First-principles data

* tetragonal strontium palladium bismuth antimonide Sr₂Pd₄BiSb₃ in P4̄m2, #115: DFT-r2SCAN plasma frequency 3.77 eV, RMS Fermi velocity 5.88 ×10⁵ m/s, ρ_0λ product 21.6 ×10⁻¹⁶ Ω m², smallest principal plasma frequency 2.50 eV, maximum plasma frequency 4.27 eV, product of bulk resistivity and mean free path (ρ_0λ) along the optimal axis 17.2 ×10⁻¹⁶ Ω m²